{"formula": "orthorhombic Co₂RbTeO₆", "sg": "#40", "xc": "r2SCAN+rVV10", "net magnetic moment μ [μ_B/atom]": 0.00}
{"formula": "tetragonal Pt₂ZrMgSb₂", "sg": "#115", "xc": "optB86b-vdW", "net magnetic moment μ [μ_B/atom]": 0.00}
{"formula": "monoclinic VMn₂Br₆", "sg": "#10", "xc": "r2SCAN+rVV10", "net magnetic moment μ [μ_B/atom]": 0.78}
{"formula": "monoclinic chlorate of potash", "xc": "HSE06+D3", "net magnetic moment μ [μ_B/atom]": 0.00}
{"formula": "monoclinic Ti₂AlCsO₆", "sg": "#15", "xc": "r2SCAN+rVV10", "net magnetic moment μ [μ_B/atom]": 0.00}
{"formula": "monoclinic Na₂SbAsSe₄", "sg": "#7", "xc": "r²SCAN", "net magnetic moment μ [μ_B/atom]": 0.00}
{"formula": "CoRuP", "sg": "Pnma", "xc": "r²SCAN", "net magnetic moment μ [μ_B/atom]": 0.66}
{"formula": "Ti2Ni5Pt", "sg": "C2/c", "xc": "r²SCAN", "net magnetic moment μ [μ_B/atom]": 0.00}
{"formula": "monoclinic CrPCl₈", "sg": "#15", "xc": "r2SCAN+rVV10", "remark": "the magnetic order is undecided", "net magnetic moment μ [μ_B/atom]": 0.30}
{"formula": "orthorhombic TcMg₂O₄", "sg": "#74", "xc": "HSE06", "net magnetic moment μ [μ_B/atom]": 0.00}
{"formula": "rhombohedral IrNaS₂", "sg": "#166", "xc": "r2SCANh", "net magnetic moment μ [μ_B/atom]": 0.00}
{"formula": "orthorhombic NiCuCsF₆", "sg": "#74", "xc": "r2SCAN+U", "net magnetic moment μ [μ_B/atom]": 0.00}